Calculated properties

We ran B3LYP-D4/C-PCM on the second intermediate in the aqueous cleavage of the Si-N bond of Si(NH2)(OH)2-N(SiH3)2 (a cluster model of silicon nitride) by HO2⁻ (keeping its O-O bond) (3 further explicit waters, etchant at 1 mol/L, associative path; at this point: adduct) and found that its Si-N distance (bond to the leaving group) is 1.834 Å.
We ran PBE0-D3(BJ)//ωB97X-D3(BJ) on gas-phase ligand exchange between SiHBr3 and BH3 to form SiH2Br2 and BH2Br (remark: not checked against measurements) and found that its activation enthalpy at 298 K (from separated reactants, singlet path) is 25.0 kJ/mol.
We ran DFT-HSE06 on a titanium substitutional on magnesium paired with a boron substitutional on magnesium (Ti_Mg–B_Mg) in rock-salt MgO (charge -1, spin 1, about Cs symmetry, nucleus: Ti with 6 O at 2.08 to 2.28 Å and 1 B at 2.17 Å, part of the defect and with the most spin) and found that its net spin on the atom (in its Voronoi cell) is 1.298 electrons, its net s spin on the atom (in its PAW sphere) is 0.008 electrons, its net p spin on the atom (in its PAW sphere) is 0.010 electrons and its net d spin on the atom (in its PAW sphere) is 1.250 electrons.
When a rhenium substitutional on aluminum (Re_Al) in alpha-Al2O3 (R-3c) (M_tot = 1 μ_B at q = -1, M_tot = 0 μ_B at q = -2) is calculated with DFT-HSE06, the mass-weighted displacement ΔQ between the charge states (-1/-2) is 1.61 amu^½ Å and the largest displacement of an atom between the charge states (-1/-2) is 0.12 Å.
We ran TASK on a Ge vacancy with added 3 H near the interface of pseudomorphic Si0.5Ge0.5 on Si(001) (d_int = 3.5 Å (in Si0.5Ge0.5, from interface #1)) (remark: one site in one model; the same calculation in HSE06 missed its lab check) and found that its transition level above valence band of Si0.5Ge0.5 (0/-1) is 0.26 eV.
We ran r2SCAN-D4/SMD//B3LYP-D4 on the aqueous oxidation of the Ge-Si bond of Ge(OH)2F-SiH3 (a cluster model of SiGe) by peracetic acid (3 further explicit waters, etchant at 1 mol/L, multistep oxidation) (remark: this method missed its lab check; the change with temperature is unreliable; ωB97M-V's barriers for Ge and SiGe are far above those from measured etch rates) and found that its log10 of the Eyring rate per bond in s⁻¹ (80 °C, 1 mol/L of etchant) is 3.2.
We ran DFT-HSE06 on a palladium substitutional on tin (Pd_Sn) in cassiterite (SnO2) (charge -1, spin 1/2, about C2h symmetry, nucleus: Sn with 6 O at 2.00 to 2.08 Å, 3.19 Å from the atom with the most spin, mean of 2 alike) (remark: the isotropic part lacks core polarization) and found that its principal ¹¹⁹Sn hyperfine value (smallest in size) is 80.7 MHz, its principal ¹¹⁹Sn hyperfine value (middle in size) is 97.8 MHz and its principal ¹¹⁹Sn hyperfine value (largest in size) is 97.8 MHz.
When a free-standing [100] NW (diameter 1.02 nm) of Nb3Al (Pm-3n) (wire stoichiometry Al6Nb18, 24 atoms in the 1D unit cell, temperature 300 K, axial current flow) is calculated with PBEsol on rescaled r2SCAN geometries (remark: not checked against measurements), the ballistic conductance is 4.20 G₀, the ballistic conductance per cross-sectional area is 0.407 ×10¹⁵ S/m², the ratio to the bulk's ballistic conductance per area is 0.421, the ratio to the bulk's conductivity (at the same constant relaxation time) is 0.273 and the share of the ballistic conductance in the majority spin channel is 66 %.
When a surface Ti atom (bonded to 5 N, and to C of the adsorbate; 0.1 Å above the adsorbate-free surface's top heavy atom) beside the adsorbed product of the step GaMe3 → GaMe2* + Me* on pristine TiN(100) (coverage 0.86 × 10¹⁴ cm⁻²) is calculated with RPBE ΔSCF on r2SCAN+rVV10 geometries (remark: its lab check passed, but had no case like this; the program warned about the relaxation's electronic state; the product may have lower forms), the core-level Ti 2p3/2 binding-energy shift (relative to the substrate's own line) is 0.30 eV.
We ran PBE0-D3(BJ)/SMD//B3LYP-D4 on cleavage of the Ti–O bond of Ti(OH)3–OSi(OH)3, a molecular model of titanium silicate, by H2O2 in aqueous solution with retention of the O–O linkage (3 additional explicit water molecules, 1 M etchant, pathway in which the metal first binds the incoming group) (remark: this method missed its lab check; the metal has fewer neighbors than in many solids, so may react far more easily than its film; the metal may hold too few waters; ωB97M-V's barriers on metals are below measured ones; forms with a further bridge, which can be much lower, were left out) and found that its Gibbs energy barrier at 25 °C (largest rise from the reactants or any minimum reached first) is 42.4 kJ/mol and its log10 of the Eyring rate per bond in s⁻¹ (25 °C, 1 mol/L of etchant) is 5.4.
We ran LC-ωPBE-D3(BJ)/SMD//B3LYP-D4 on Si–N bond cleavage by aqueous HF2⁻ in the silicon nitride cluster model SiF3-NHSiH3 (1 further explicit water, etchant at 1 mol/L, associative path) (remark: this method missed its lab check; with so few waters the barrier may be far off; ωB97M-V's Si-N barriers are far below those from measured etch rates) and found that its Gibbs energy barrier at 25 °C (largest rise from the reactants or any minimum reached first) is 30.5 kJ/mol and its log10 of the Eyring rate per bond in s⁻¹ (25 °C, 1 mol/L of etchant) is 7.4.
We ran RPBE on rescaled r2SCAN geometries on an additional B atom in a-Ta4N5 (in one cell, at the most stable site, with nearby atoms N 1.44, N 1.44, N 1.47, Ta 2.55, Ta 2.56, Ta 2.77, Ta 2.85, Ta 3.01 Å away, without zero-point energy) (remark: not checked against measurements; a most stable site has a host atom moved to another place, and a lower one may have been missed; a learned potential made the glass) and found that its solution energy at the most stable site (per atom, from α-rhombohedral B) is -0.42 eV.
When a nitrogen-site vacancy paired with a carbon substitutional on boron (V_N–C_B) in hexagonal BN (at the measured lattice, charge +1, spin 1/2, about C2v symmetry, nucleus: B with 3 N at 1.44 to 1.45 Å, 5.16 Å from the atom with the most spin, mean of 2 alike) is calculated with DFT-HSE06, the quadrupole coupling eQVzz/h of ¹¹B is 3.73 MHz, the field-gradient asymmetry η is 0.09, the net spin on the atom (in its Voronoi cell) is 0.006 electrons, the net s spin on the atom (in its PAW sphere) is 0.002 electrons and the net p spin on the atom (in its PAW sphere) is 0.005 electrons.
We ran HSE06 on r2SCAN geometries on a Ga atom (neighbours O at 1.87, 1.87, 1.87 and 1.99 Å; H at 1.78 Å; nearest metal In at 3.00 Å; 1.78 Å from the defect) at interstitial H (charge -1; as H on metal; nearest metals Ga at 1.8 Å, In at 2.0 Å, In at 2.7 Å, Ga at 3.2 Å and In at 3.4 Å) in amorphous In-Ga oxide (In:Ga = 1:2) (remark: such values missed their lab check; a learned potential made the glass; usually not the lowest form at this charge) and found that its quadrupole coupling C_Q of ⁷¹Ga is -17.6 MHz and its field-gradient asymmetry η is 0.18.
When aq. HO2⁻ oxidation of SiH2(SiH3)-SiH3 (Si-Si bond, Si cluster model) (1 further explicit water, etchant at 1 mol/L, an alternative to the lowest path found, multistep oxidation) is calculated with DLPNO-CCSD(T)/CBS//B3LYP-D4 plus ωB97M-V/SMD solvation (remark: this method missed its lab check; with so few waters the barrier may be far off), the Gibbs energy barrier at 25 °C (largest rise from the reactants or any minimum reached first) is 35.2 kJ/mol.
We ran RPBE on r2SCAN geometries on Bi on Nb's site in amorphous NbN (mean over sites) (remark: not checked against measurements; a learned potential made the glass) and found that its substitution energy (against bulk Bi and bulk Nb) is 4.53 eV.